Simulation summary

- reaction RuH2(PF3)4(g) + AlH3(N(CH3)3)(g) → RuAl(s) + N(CH3)3(g) + 4 PF3(g) + 5/2 H2(g): optB88-vdW//rev-vdW-DF2 (remark: this method missed its lab check, putting depositions too far uphill) electronic reaction energy 1.03 eV, reaction free energy with each gas at 1 bar (200 °C) -3.05 eV, reaction free energy with each gas at 1 bar (300 °C) -3.82 eV, reaction free energy with each gas at 1 bar (400 °C) -4.59 eV
- reaction 1/2 [ScCl3]2(g) + 5/2 SiH2I2(g) → ScSi(s) + 3/2 SiCl2(g) + 5/2 H2(g) + 5 I(g): optB88-vdW//rev-vdW-DF2 (remark: this method missed its lab check, putting depositions too far uphill) electronic reaction energy 12.15 eV, reaction free energy with each gas at 1 bar (200 °C) 9.00 eV, reaction free energy with each gas at 1 bar (300 °C) 8.37 eV, reaction free energy with each gas at 1 bar (400 °C) 7.74 eV
- reaction NiCp2(g) + HCHO(g) → Ni(s) + 2 CpH(g) + CO(g): r2SCAN+rVV10//rev-vdW-DF2 (remark: this method missed its lab check, putting depositions too far uphill) electronic reaction energy -0.08 eV, reaction free energy with each gas at 1 bar (200 °C) -0.83 eV, reaction free energy with each gas at 1 bar (300 °C) -0.97 eV, reaction free energy with each gas at 1 bar (400 °C) -1.12 eV
- the reaction WH2Cp2(g) + 26 O3(g) → W(s) + 10 CO2(g) + 26 O2(g) + 6 H2O(g): rev-vdW-DF2 (remark: this method missed its lab check, putting depositions too far uphill) electronic reaction energy -89.52 eV, reaction free energy with each gas at 1 bar (200 °C) -99.32 eV, reaction free energy with each gas at 1 bar (300 °C) -101.50 eV, reaction free energy with each gas at 1 bar (400 °C) -103.62 eV
- reaction Ni(iPr-amd)2(g) + 5 Al(CH3CH(CH2)CH3)3(g) → NiAl3(s) + 2 Al(CH3CH(CH2)CH3)2(iPr-amd)(g) + 11 CH3C(CH2)CH3(g) + 11/2 H2(g), iPr-amd: N,N'-diisopropylacetamidinate: rev-vdW-DF2 (remark: this method missed its lab check, putting depositions too far uphill) electronic reaction energy 1.55 eV, reaction free energy with each gas at 1 bar (200 °C) -8.60 eV, reaction free energy with each gas at 1 bar (300 °C) -10.39 eV, reaction free energy with each gas at 1 bar (400 °C) -12.19 eV
- the reaction Pt(CH3)2(cod)(g) + 1/2 CH3OH(g) → Pt(s) + 5 C2H2(g) + 1/2 CO(g) + 5 H2(g), cod: 1,5-cyclooctadiene: RPBE//rev-vdW-DF2 (remark: this method missed its lab check, putting depositions too far uphill) electronic reaction energy 12.15 eV, reaction free energy with each gas at 1 bar (200 °C) 4.32 eV, reaction free energy with each gas at 1 bar (300 °C) 2.99 eV, reaction free energy with each gas at 1 bar (400 °C) 1.65 eV
- reaction Ru(chd)(CO)3(g) + 1/2 O2(g) → Ru(s) + C6H6(g) + 3 CO(g) + H2O(g), chd: 1,3-cyclohexadiene: optB88-vdW//rev-vdW-DF2 (remark: this method missed its lab check, putting depositions too far uphill) electronic reaction energy 0.09 eV, reaction free energy with each gas at 1 bar (200 °C) -2.51 eV, reaction free energy with each gas at 1 bar (300 °C) -3.01 eV, reaction free energy with each gas at 1 bar (400 °C) -3.51 eV
- the reaction TiF4(g) + Si2Cl6(g) + 5 H2(g) → TiSi2(s) + 6 HCl(g) + 4 HF(g): rev-vdW-DF2 (remark: this method missed its lab check, putting depositions too far uphill) electronic reaction energy 8.37 eV, reaction free energy with each gas at 1 bar (200 °C) 6.46 eV, reaction free energy with each gas at 1 bar (300 °C) 6.02 eV, reaction free energy with each gas at 1 bar (400 °C) 5.58 eV